Simulation summary

According to r2SCAN+rVV10, Au3Ba2Si in Imm2 has a total magnetic moment per atom of 0.00 Bohr magnetons per atom.
According to r2SCAN+rVV10, Sn2Cu5Te7 in C2 has a ΔH_f of -0.16 eV per atom.
According to r2SCAN meta-GGA, Y8Ge5As in I-4 has a total magnetic moment per atom of 0.00 Bohr magnetons per atom.
At the phonons alone in r2SCAN, at 300 K level, MoTi3C3 in Cmcm shows a mean free path of conduction electrons at 300 K with the r2SCAN meta-GGA of 6.2 nm.
According to r2SCAN meta-GGA, Tm3GeC in Cmcm has a volume per atom of 20.8 Å3/atom.
At the r2SCAN+D4 level, Al2GaTe3 in C2/m shows a computed bandgap of 1.72 eV.
According to full matrix elements in PBEsol, on HSE06's bands, Cs2HgGeTe4 in I-42m has a mobility of electrons from a full-matrix-element calculation of 84 cm²/Vs.
At the r2SCAN+rVV10 level, Bi4AuRh in P2_1/c shows a ΔH_f of -0.09 eV per atom.
At the r2SCAN meta-GGA level, AlCuY in P-62m shows a volume per atom of 19.0 Å3/atom.
According to r2SCAN meta-GGA, the (10-10) surface of MnSe in P63mc has an ionisation energy of 5.64 eV.
According to r2SCAN meta-GGA, the (10-11) surface of ZnAl10O16 in R3m (remark: may be polar) has a γ_surf of 1.75 J m⁻².
At the r2SCAN meta-GGA level, the RuNb4 (0001) surface in R-3m shows a γ_surf of 2.54 J m⁻².
At the isotropic Eliashberg theory in r2SCAN level, GaPd7 in Fm-3m shows a T_c (iso. Eliashberg, r2SCAN, incl. any SOC correction) of 0.0 K.
According to DFT (PBEsol), the cubic V3Si (211) surface has a γ_surf of 2.73 J m⁻².
According to r2SCAN+rVV10, AuSbAs in P2_13 has a total magnetic moment per atom of 0.00 Bohr magnetons per atom.
According to r2SCAN meta-GGA, Ga9Ag2Mg3 in Immm has a mass density of 6.04 g/cm^3, an energy relative to competing phases of 48 meV per atom, a cohesive energy per atom of 2.66 eV per atom and a N(E_F) of 0.29 per eV per atom.